First-principles data

| Compound | Space group | Method | Lowest optical phonon at the zone centre (negative if imaginary) [cm⁻¹] |
|---|---|---|---|
| Cu3Rh2 | R-3m | HSE06 | 67.00 |
| ordered Cd0.5Hg0.5Se0.5Te0.5 | P4/nmm | PET-MAD-S 1.6 (machine-learned potential) | 24.92 |
| ordered Al0.5Ga0.5AsN2 | I-4 | PET-OMat-S (machine-learned potential) | -381.2 |
| CdMg3CsP3 | Pmm2 | MACE-MPA-0 (machine-learned potential) | 32.78 |